Calculated properties

free-standing (110)-cut slab of CaF₂-type CeO2 (Fm-3m) containing 3 cation planes, unpassivated
functional: r²SCAN+rVV10
remark: not checked against measurements
surface stress f along the 5.43 Å cell axis (f > 0 for tension): -0.06 N/m
transverse surface stress (90° to the 5.43 Å cell axis, tensile > 0): 4.23 N/m
abs. shear surface stress (along the 5.43 Å cell axis): 0.01 N/m